According to r²SCAN, an O atom (bonded to 2 In and 1 Zn; 2.97 Å from the defect) at interstitial H (charge -1; as H on metal; nearest metals Zn at 1.6 Å, In at 1.9 Å, Zn at 2.6 Å, Ga at 3.0 Å and In at 3.3 Å) in amorphous InGaZnO4 (remark: such values missed their lab check; a learned potential made the glass; usually not the lowest form at this charge) has a C_Q(¹⁷O) of 4.95 MHz and an asymmetry parameter η of the electric field gradient tensor of 0.71.